HSE06 on r2SCAN+rVV10 geometries run on α-In₂Se₃-type single layer of GaInS₂Se whose five atomic planes run S, Ga, Se, In, S from the bottom up, reversed form, fourfold metal above, in the cell of the polar form with fourfold metal below (remark: not checked against measurements) finished: energy relative to the polar form = 380.80 meV per 5-atom cell, electrostatic potential step (vacuum above minus below) = 1.307 V
DFT-PBEsol run on single layer of In₂S₃ adopting an α-In₂Se₃-type lattice, at +2% biaxial strain, in a form with sixfold metals and the middle anion off-centre, on the polar form's lattice (remark: not checked against measurements) finished: energy relative to the polar form = 28.05 meV per 5-atom cell
DFT-PBEsol run on an α-In2Se3-type monolayer of GaInTe3 (Te-Ga-Te-In-Te from the bottom), the polar form is the one with its fourfold metal below, in the reversed form with its fourfold metal above, on the polar form's lattice (remark: not checked against measurements; the gap closes away from the polar form, so it's sensitive to the k-mesh) finished: energy relative to the polar form = 289.70 meV per 5-atom cell
DFT (LDA) run on single layer of Ga₂Te₃ adopting an α-In₂Se₃-type lattice, in a form that is polar, but stacked as AbBaC, on its own relaxed lattice (remark: not checked against measurements; rough, as the gap is nearly or fully closed; the gap closes away from the polar form, so it's sensitive to the k-mesh; the polar form is unstable) finished: energy relative to the polar form = 20.05 meV per 5-atom cell
DFT-r2SCAN run on an α-In2Se3-type monolayer of AlGaTe3 (Te-Al-Te-Ga-Te from the bottom), the polar form is the one with its fourfold metal below, in a form with one fourfold metal, as in the polar form, but sheared, on the polar form's lattice (remark: not checked against measurements; the gap closes away from the polar form, so it's sensitive to the k-mesh; the polar form is unstable) finished: energy relative to the polar form = -13.36 meV per 5-atom cell